DFT results

According to r2SCAN meta-GGA, Ba2AgO2F2 [I4/mmm] has a λ_dip (reflectance) of 490 nm and a dip reflectivity R_dip of 4 %.
According to r2SCAN meta-GGA, silver mercury fluoride (AgHg4F10) [C2/m, No. 12] has an EFG V_zz (Ag) of 17.3 ×10²¹ V/m² and a (V_xx − V_yy)/V_zz at the Ag site of 0.37.
According to r2SCAN meta-GGA, TiCrAg [P4/nmm] has a logarithmic derivative of the magnetic moment with respect to volume of 2.01 and a bulk modulus of 108 GPa.
At the r2SCAN meta-GGA level, Y2RhZn intermetallic [P2_1/m, No. 11] shows a lightness in the CIE L*a*b* color space of 76, an a* of 4, a b* of 1 and a C* of 4.
According to r2SCAN meta-GGA, Pd2Be [I4/mmm] has an average Bader volume of Pd of 17.4 Å^3 and an average Bader volume of Be of 2.3 Å^3.
According to r2SCAN+rVV10, ScTlGeBr6 [P312, No. 149] has an EFG V_zz (Ge) of -0.096 ×10²¹ V/m², a (V_xx − V_yy)/V_zz at the Ge site of 0.00, a Ge NQCC (absolute value) of 0.453 MHz, a highest nuclear quadrupole resonance frequency of germanium of 0.076 MHz, an EFG V_zz (Br) of -15.0 ×10²¹ V/m² and a (V_xx − V_yy)/V_zz at the Br site of 0.32.
At the r2SCAN meta-GGA level, Zn2SiO5 [Imm2, No. 44] shows an average Bader volume of Zn of 11.0 Å^3, an average Bader volume of Si of 2.8 Å^3 and an average Bader volume of O of 15.5 Å^3.
According to r2SCAN+rVV10, C15H13ClN4O2 [P-1, No. 2] has a conduction-band effective mass of 7.30 m0.